PBEsol on rescaled r2SCAN geometries predicts that O trapped at a vacancy of Si in TiSi (Pnma) (O next to 5 Ti, including the vacancy's formation, O taken from H2O with release of H2, removed Si referred to the pure element) (remark: not checked against measurements) has an energy of solution ΔE_sol (ZPE not included) of 1.13 eV and a solution energy E_sol with r²SCAN ZPE of 0.90 eV.

HSE06 on r2SCAN geometries predicts that an extra Zn atom in borosilicate glass with four B to 15 Si (charge +2, Fermi level at mid-gap, mean over cells' lowest sites) (remark: not checked against measurements; the glass is a bond-switching model) has a dissolution energy with respect to a free Zn atom of 1.43 eV.

r2SCAN gives Ag on Re's site in Re (P63/mmc) (remark: not checked against measurements) an Ag defect formation energy (reference: elemental bulk Ag) of 1.80 eV.

r2SCAN predicts that Na on Hf's site in HfN (Fm-3m) (remark: not checked against measurements) has a solution energy of Na relative to bulk Na and bulk Hf of 1.01 eV.

r2SCAN predicts that the He(i) defect in CuAl2 (copper dialuminide) (I4/mcm, tetragonal) (most stable site, He next to 2 Al, host Al displaced off the lattice sites, He taken from He gas) (remark: not checked against measurements) has an energy of solution ΔE_sol (ZPE not included) of 2.27 eV and an E_sol (with ZPE) of 2.35 eV.

PBEsol on r2SCAN geometries predicts that an extra Ru atom in amorphous In2O3 (charge -1, Fermi level at mid-gap, mean over cells' lowest sites) (remark: not checked against measurements; a learned potential made the glass; charge or spin leaves the guest in some cells) has a solution energy with respect to elemental bulk Ru of 2.54 eV and a dissolution energy with respect to a free Ru atom of -5.23 eV.

r2SCAN+rVV10 on rescaled r2SCAN geometries predicts that the bound C–vacancy pair, with the vacancy on the N site, in TaN (tantalum mononitride) (P-6m2, hexagonal) (C uptake from CH4 with H2 evolution, at a site bordered by 6 Ta, counting the cost of creating the vacancy by moving one N to its elemental phase) (remark: not checked against measurements) has an energy of solution ΔE_sol (ZPE not included) of 2.86 eV and a solution energy E_sol with r²SCAN ZPE of 2.31 eV.

PBEsol on r2SCAN geometries predicts that Al on Si's site in MoSi2 (I4/mmm) (rich limits set by the pure elements or spontaneous vacancies, ignoring other compounds) (remark: not checked against measurements; may not be converged with the cell's size) has a heat of solution of bulk aluminum at the Mo-rich limit of -0.64 eV and a heat of solution of bulk aluminum at the Si-rich limit of 0.26 eV.

PBEsol on rescaled r2SCAN geometries gives Cl trapped at a vacancy in Ru (P63/mmc) (Cl next to 9 Ru, including the vacancy's formation, Cl taken from Cl2 gas) (remark: not checked against measurements) an energy of solution ΔE_sol (ZPE not included) of 3.42 eV and a solution energy E_sol with r²SCAN ZPE of 3.45 eV.

RPBE on rescaled r2SCAN geometries predicts that the bound O–vacancy pair, with the vacancy on the Al site, in CoAl (cobalt monoaluminide) (Pm-3m, cubic) (O with 1 Co and 4 Al neighbors, one Co having left its site to become an antisite on the Al sublattice, including vacancy formation, O and Al chemical potentials from gaseous O2 and pure Al) (remark: not checked against measurements; run without spin, though r2SCAN would give the crystal moments; run without spin, though it lies lower with spin) has an energy of solution ΔE_sol (ZPE not included) of 1.39 eV and a solution energy E_sol with r²SCAN ZPE of 1.42 eV.

rev-vdW-DF2 on r2SCAN+rVV10 geometries gives one Ar atom in amorphous Si36F8O68 representing fluorosilicate glass (SiOF) with 7 at.% F (lowest-energy interstitial site of one cell, centre 3.13 Å from the nearest pristine host atom, shortest contact with the host Ar···O 3.19 Å) (remark: not checked against measurements; the glass is a bond-switching model) an incorporation energy relative to the isolated gas species (negative if bound) of -0.22 eV.

RPBE on r2SCAN geometries predicts that the Mo(Si) defect in TaSi2 (tantalum disilicide) (P6222, hexagonal) (element-rich limits at μi = μi(pure element) or where a vacancy formation energy reaches zero, other compounds neglected) (remark: not checked against measurements) has a heat of solution of bulk molybdenum at the Ta-rich limit of 1.49 eV and a heat of solution of bulk molybdenum at the Si-rich limit of 2.15 eV.

PBEsol on r2SCAN geometries gives the Mg(W) defect in WC (tungsten monocarbide) (P-6m2, hexagonal) (remark: not checked against measurements; may not be converged with the cell's size) a solution energy of Mg relative to bulk Mg and bulk W of 4.22 eV.

rev-vdW-DF2 on r2SCAN+rVV10 geometries gives one N2 molecule in non-crystalline ZrO2 (lowest-energy interstitial site of one cell, centre 0.74 Å from the nearest pristine host atom, shortest contact with the host N···Zr 2.43 Å) (remark: not checked against measurements; a learned potential made the glass; bonds of the glass change; for the intact gas, which may also react with the glass) an incorporation energy relative to the isolated gas species (negative if bound) of 1.70 eV.

r2SCAN on r2SCAN+rVV10 geometries predicts that one CO molecule in amorphous SiO2 with one OH group to six Si (modelled as Si36O75H6) (at one cell's lowest site, centred 2.81 Å from the nearest atom of the undisturbed glass, closest contact C to H 2.15 Å) (remark: not checked against measurements; the glass is a bond-switching model) has an incorporation energy relative to the isolated gas species (negative if bound) of -0.11 eV.

PBE0-D3(BJ) on r2SCAN+rVV10 geometries gives one Ar atom in normal-density SiO2 continuous random network generated by bond switching (lowest-energy interstitial site of one cell, centre 3.2 Å from the nearest pristine host atom, shortest contact with the host Ar···O 3.22 Å) (remark: not checked against measurements; the glass is a bond-switching model) an incorporation energy relative to the isolated gas species (negative if bound) of -0.23 eV.

r2SCAN gives Cu_i in amorphous In2O3 (in charge state +2, EF = (E_VBM + E_CBM)/2, averaged over the most favourable site per cell) (remark: not checked against measurements; a learned potential made the glass) a solution energy with respect to elemental bulk Cu of -1.12 eV and a dissolution energy with respect to a free Cu atom of -5.01 eV.

r2SCAN on r2SCAN+rVV10 geometries predicts that one Xe atom in hydrogenated amorphous silicon carbonitride (SiCN:H) with 21% H (modelled as Si46N32C26H28) (at one cell's lowest site, centred 1.7 Å from the nearest atom of the undisturbed glass, closest contact Xe to H 2.56 Å) (remark: not checked against measurements; the glass is a bond-switching model; bonds of the glass change; counted from a lower form of the glass) has an incorporation energy relative to the isolated gas species (negative if bound) of 0.22 eV.

PBE0-D3(BJ) on r2SCAN+rVV10 geometries gives one Ar atom in non-crystalline Nb2O5 (lowest-energy interstitial site of one cell, centre 2.73 Å from the nearest pristine host atom, shortest contact with the host Ar···O 2.88 Å) (remark: not checked against measurements; a learned potential made the glass) an incorporation energy relative to the isolated gas species (negative if bound) of 0.13 eV.

r2SCAN predicts that interstitial C in NiAl (Pm-3m) (most stable site, C next to 2 Ni and 4 Al, C taken from CH4 with release of H2) (remark: not checked against measurements) has an energy of solution ΔE_sol (ZPE not included) of 4.47 eV and an E_sol (with ZPE) of 3.92 eV.

r2SCAN predicts that W_i in amorphous Ru72B28 (inserted into the largest voids, then relaxed, average over sites) (remark: not checked against measurements; a learned potential made the glass) has a solution energy with respect to elemental bulk W of 0.79 eV and a solution energy at the easiest hop's saddle against bulk W of 2.68 eV.

r2SCAN+rVV10 on r2SCAN geometries predicts that an extra Ga atom in OSG (SiCOH) with a methyl group on every Si (charge state q = 0, lowest-energy site per supercell, averaged over supercells) (remark: not checked against measurements; the glass is a bond-switching model) has a solution energy with respect to elemental bulk Ga of 2.47 eV and a dissolution energy with respect to a free Ga atom of -0.56 eV.

r2SCAN+rVV10 on rescaled r2SCAN geometries predicts that the F(i) defect in RuSi (ruthenium monosilicide) (Pm-3m, cubic) (lowest-energy site, F coordinated by 1 Si, host Si pushed off lattice sites, relative to F2 gas) (remark: not checked against measurements) has an energy of solution ΔE_sol (ZPE not included) of 2.33 eV and a solution energy E_sol with r²SCAN ZPE of 2.38 eV.

r2SCAN+rVV10 predicts that one CO molecule in organosilicate glass (SiCOH) with CH2 as a quarter of its bridges (modelled as Si32C16O48H32) (at one cell's lowest site, centred 2.8 Å from the nearest atom of the undisturbed glass, closest contact O to H 2.82 Å) (remark: not checked against measurements; the glass is a bond-switching model) has an incorporation energy relative to the isolated gas species (negative if bound) of -0.27 eV and a zero-point vibrational energy (ZPVE) correction to the solution energy of 0.02 eV.

HSE06 on r2SCAN geometries gives an extra copper atom in CH2-bridged organosilicate glass (SiCOH) with a CH2 bridge fraction of 0.25 (in charge state +1, EF = (E_VBM + E_CBM)/2, averaged over the most favourable site per cell) (remark: not checked against measurements; the glass is a bond-switching model) a dissolution energy with respect to a free Cu atom of -1.08 eV.

r2SCAN gives an extra Al atom in amorphous Y2Si2O7 (charge +1, Fermi level at mid-gap, mean over cells' lowest sites) (remark: not checked against measurements; a learned potential made the glass) a solution energy with respect to elemental bulk Al of -1.16 eV and a dissolution energy with respect to a free Al atom of -4.75 eV.

r2SCAN on rescaled RPBE geometries predicts that interstitial H in Ni (Fm-3m) (ferromagnetic, most stable site, H taken from H2 gas) (remark: this functional tends to overestimate metals' moments) has an energy of solution ΔE_sol (ZPE not included) of 0.23 eV and a solution energy including RPBE zero-point energy of 0.23 eV.

rev-vdW-DF2 on r2SCAN+rVV10 geometries predicts that one HCl molecule in amorphous hydrogenated carbon (a-C:H) containing 36 at.% hydrogen (C96H54 model) (lowest-energy interstitial site of one cell, centre 2.78 Å from the nearest pristine host atom, shortest contact with the host H···C 2.22 Å) (remark: not checked against measurements; the glass is a bond-switching model; for the intact gas, which may also react with the glass) has an incorporation energy relative to the isolated gas species (negative if bound) of -0.61 eV.

PBEsol on r2SCAN geometries gives interstitial Ru in NbB2 (P6/mmm) (remark: not checked against measurements; it pushes an atom of B off its site) a Ru defect formation energy (reference: elemental bulk Ru) of 6.89 eV.

r2SCAN gives an extra Ta atom in amorphous Ta4N (relaxed from the largest voids, mean over sites) (remark: not checked against measurements; a learned potential made the glass) a solution energy with respect to elemental bulk Ta of 0.19 eV.

RPBE on r2SCAN geometries gives Si_i in amorphous Ta36Si14N50 (inserted into the largest voids, then relaxed, average over sites) (remark: not checked against measurements; a learned potential made the glass; the glass settled further at some sites) a solution energy with respect to elemental bulk Si of 0.80 eV.

HSE06 on r2SCAN geometries predicts that an extra Cu atom in amorphous TiSi2O6 (charge +2, Fermi level at mid-gap, mean over cells' lowest sites) (remark: not checked against measurements; a learned potential made the glass) has a dissolution energy with respect to a free Cu atom of -2.19 eV.